DFT results

MgCdZnAs2 in P3m1 by DFT (r2SCAN) -> volumetric mass density 5.58 g/cm3, E_hull (compound itself excluded from the hull) 54 meV per atom, cohesive energy 2.35 eV per atom
CrFe3Si4 in R3 by DFT (r2SCAN) -> volumetric mass density 6.11 g/cm3, E_hull (compound itself excluded from the hull) 22 meV per atom, cohesive energy 4.76 eV per atom, N(EF) 0.16 per eV per atom
Ba4Pt3Si16P4 in P-43n by DFT (r2SCAN) -> volumetric mass density 5.18 g/cm3, E_hull (compound itself excluded from the hull) 96 meV per atom, cohesive energy 4.69 eV per atom
AgCu2PSe4 in I-4 by DFT (r2SCAN) -> volumetric mass density 5.51 g/cm3, E_hull (compound itself excluded from the hull) 38 meV per atom, cohesive energy 3.17 eV per atom
AgCuAl2Te4 in I-4 by r2SCAN+rVV10 -> volumetric mass density 5.34 g/cm3, E_hull (compound itself excluded from the hull) 7 meV per atom, cohesive energy 3.49 eV per atom
BeZrO3 in R-3c by DFT (r2SCAN) -> volumetric mass density 4.62 g/cm3, E_hull (compound itself excluded from the hull) 145 meV per atom, cohesive energy 6.89 eV per atom
ScSe2S in Cmcm by r2SCAN+rVV10 -> volumetric mass density 4.86 g/cm3, E_hull (compound itself excluded from the hull) 95 meV per atom, cohesive energy 4.41 eV per atom, N(EF) 0.14 per eV per atom
Y3InTe6 in Cmc2_1 by DFT (r2SCAN) -> volumetric mass density 5.67 g/cm3, E_hull (compound itself excluded from the hull) 61 meV per atom, cohesive energy 4.16 eV per atom